compound; space group; functional; remark; result
monoclinic C₁₉H₁₉NO; Cc; r²SCAN+rVV10; -; "average Bader charge of C 0.10 e; average Bader charge of H 0.03 e; average Bader charge of O -1.16 e; average Bader charge of N -1.29 e"
Na2BaTi2Si4O14; Ima2; DFT-r2SCAN; -; enthalpy of formation -3.05 eV per atom
orthorhombic Nb₂Co₂Ni; Immm; DFT-r2SCAN; -; "average Bader charge of Nb 1.08 e; average Bader charge of Co -0.83 e; average Bader charge of Ni -0.51 e"
tetragonal Ba₂PtZn₇; P4̄m2; DFT-r2SCAN; -; "EFG Vzz (Ba) -3.90 ×10²¹ V/m²; Ba-site field-gradient asymmetry parameter 0.48; Ba quadrupolar coupling magnitude 22.3 MHz; highest NQR transition frequency for Ba 11.5 MHz"
rhombohedral Sc₂Ni₃Zn₂; R3̄m; DFT-r2SCAN; -; mean imaginary dielectric constant ε₂ due to interband transitions at wavelengths of 800 to 2500 nm 33
trigonal CaPaTaS₆; P3̄1c; r²SCAN+rVV10 shifted to the HSE06 gap; -; "RI (long-wavelength limit) 2.75; high-frequency relative permittivity 7.55; real refractive index (589 nm) 3.26; birefringence in the long-wavelength limit 0.193; birefringence at a wavelength of 589 nm 0.241; direct-transition absorption onset at α = 1 × 10⁴ cm⁻¹ 2.38 eV"
tetragonal K₂PdBr₅; I4mm; r²SCAN+rVV10; -; E(VB) − E(VB−1) in the spin channel of the valence-band maximum 0.65 eV
IO2; P21/c; r²SCAN+rVV10; -; "effective mass of electrons in the layer plane 1.1 m₀; electron DOS mass mde 1.8 m₀; Nc at 300 K 6.1e+19 per cm³; CB1–CB2 separation 0.00 eV; mh 1.1 m₀; hole effective mass parallel to the layers 0.97 m₀"
triclinic C₈H₁₂CdCl₂N₆O₆; P1̄; r²SCAN+rVV10; -; "shortest C–C distance 1.37 Å; dNN(Cd–N) 2.31 Å; dNN(Cd–O) 2.33 Å; dNN(H–Cl) 2.42 Å; dNN(Cd–Cl) 2.59 Å"
monoclinic Au₂HfTe₃; C2/m; r²SCAN+rVV10; -; "calculated minimum direct band gap 0.42 eV; calculated Eg (with SOC) 0.41 eV"
monoclinic BiInAl₂S₆; C2/c; DFT-r2SCAN; -; "bismuth 6s occupation number per atom 2.0; mean energy of the filled bismuth 6s states measured from the valence band edge -9.77 eV; bismuth 6p occupation number per atom 2.1; indium 5s occupation number per atom 0.9; mean energy of the filled indium 5s states measured from the valence band edge -6.37 eV; indium 5p occupation number per atom 1.5"
hexagonal KZnBi; P6₃/mmc; r²SCAN+rVV10; -; "potassium 3p occupation number per atom 6.0; occupied K 3p band center relative to the Fermi level -14.67 eV; zinc 3d occupation number per atom 10; occupied Zn 3d band center relative to the Fermi level -7.35 eV; bismuth 6s occupation number per atom 1.8; occupied Bi 6s band center relative to the Fermi level -10.70 eV"
orthorhombic BaEr₂Te₄; Pnma; r²SCAN+rVV10; -; "barium 5p occupation number per atom 6.0; mean energy of the filled barium 5p states measured from the valence band edge -13.34 eV; erbium 5d occupation number per atom 1.9; tellurium 5s occupation number per atom 1.7; mean energy of the filled tellurium 5s states measured from the valence band edge -10.45 eV; tellurium 5p occupation number per atom 4.8"
tetragonal LiMnSb; P4/nmm; DFT-r2SCAN; -; "shear modulus 25.2 GPa; modulus of elasticity 61.8 GPa; Poisson ratio 0.23; crystallographic density Dx 4.51 g/cc; B 37.8 GPa; universal anisotropy factor AU 0.21"
FeRh2Ir5; I4/mmm; DFT-r2SCAN; metallic, and in good metals electrons carry most of the heat; "Pugh's ratio B/G 1.74; longitudinal sound velocity 5.54 km/s; speed of sound (transverse waves) 3.16 km/s; average sound velocity 3.51 km/s; Debye temperature (ΘD) 435 K; lower limit of lattice thermal conductivity 1.1 W m-1 K-1"
orthorhombic ScAg₂Au; Pmmn; DFT-r2SCAN; -; maximum ρλ over the transport axes 24.3 ×10⁻¹⁶ Ω m²
tetragonal MgPt₅Sb; P4/mmm; DFT-r2SCAN; -; "average Bader charge of Mg 1.67 e; average Bader charge of Pt -0.52 e; average Bader charge of Sb 0.93 e"
RhPt2Cu; P4/mmm; DFT-r2SCAN; -; calculated Eg (with SOC) 0.00 eV
tetragonal YHgIn₂; P4/mmm; DFT-r2SCAN; -; "plasma energy 5.67 eV; RMS Fermi velocity 9.52 ×10⁵ m/s; ρ·λ 15.2 ×10⁻¹⁶ Ω m²; minimum plasma frequency 5.64 eV; maximum plasma frequency 5.74 eV; product of bulk resistivity and mean free path (ρ0λ) along the optimal axis 14.4 ×10⁻¹⁶ Ω m²"
Nd2Zn15Ge2; R-3m; DFT-r2SCAN; -; "absorption cross section per particle volume (C_abs/V) for a small sphere immersed in water, 400 to 700 nm 8.4 μm²/μm³; absorption cross section per particle volume (C_abs/V) for a small sphere immersed in water, 700 to 1350 nm 3.8 μm²/μm³"
SrLaAu10; Pmmm; DFT-r2SCAN; -; "interband imaginary permittivity ε″ at 3 eV 7.8; interband imaginary permittivity ε″ at 5 eV 5.7"
rhombohedral CoCrO₃; R3̄; r²SCAN+U; -; bulk modulus 232 GPa
Cs3AcO3; Imma; r²SCAN+rVV10 shifted to the HSE06 gap; -; "na(589 nm) 1.96; n (E ∥ b, λ = 589 nm) 1.93; index of refraction for c-polarized light (589 nm) 1.95"
orthorhombic Ba₅Si₆; Cmmm; DFT-r2SCAN; -; "average Bader charge of Ba 1.10 e; average Bader charge of Si -0.92 e"